Calculated properties

cubic palladium diselenide, neutral Se(Pd) defect, 24-atom cell, Se-rich | PBE | formation energy 1.22 eV
orthorhombic TiTa2Si6 (titanium tantalum silicide) (C222, #21), (001) slab, 6.6 Å film | PET-OMAD-S (machine-learned potential) | E_surf 2.36 J m⁻²
trigonal Ga2AlAs3 (gallium aluminum arsenide) (P3m1, #156), neutral V(Ga) defect (site 1 of 2), 24-atom cell, from the pure elements | BLYP (remark: doubtful) | formation energy 2.99 eV
rhombohedral diindium tritelluride (In2Te3) (R-3m, #166) | PBE+D3(BJ) | cell length a 4.272 Å | c-axis lattice parameter 28.19 Å | ρ 6.848 g cm⁻³ | avg. NN distance rNN 2.942 Å | average layer spacing d_avg 9.395 Å [lab value: a = 4.27, c = 29.65 Å (tetradymite type, high-pressure phase); In2Te3 (cubic, F-43m): density 5.75 g/cm³ (298 K)]
monoclinic W4MoS10 (tungsten molybdenum sulfide) (Cm, #8), nanosheet, 1 layer | vdW-DF2 | computed band gap 1.88 eV
monoclinic Pd2SiGe (P21, #4), (001) slab, 21.4 Å film | PBE | E_surf 0.75 J m⁻²
alpha-quartz silicon dioxide, (0001) slab, 9.2 Å film | PBE | computed band gap 3.63 eV [lab value: bulk SiO2 (quartz, P3121): band gap 9.0 eV (approximate)]
trigonal HfSSe (P3m1, #156), nanosheet, 1 layer | PBE+D3(BJ) | computed band gap 0.73 eV
monoclinic Ag2CsCl2Br (P21/m, #11) | PBEsol | G_Hill 4.61 GPa | Young's modulus (Voigt–Reuss–Hill average) 11.87 GPa | highest zone-center phonon frequency of the computed cell 225.9 cm^-1 | VRH Poisson's ratio 0.287 | longitudinal wave speed cL in a polycrystal 1.825 km/s | speed of sound (shear waves, polycrystal) 0.997 km/s
α-WB (I41/amd), (110) surface, 5.5 Å film | PET-OMAD-S (machine-learned potential) | E_surf 2.77 J m⁻²
tetragonal YCo2B2 (yttrium cobalt boride) (I4/mmm, #139), (101) slab, 13.3 Å film | r2SCAN (remark: doubtful: it includes the strain energy of another functional's geometry) | E_surf 2.64 J m⁻²
L10 NiCu (P4/mmm) | LDA | density of states within about 0.2 eV of the Fermi energy 1.440 states/eV per atom | average band velocity magnitude at EF 2.488 10⁵ m/s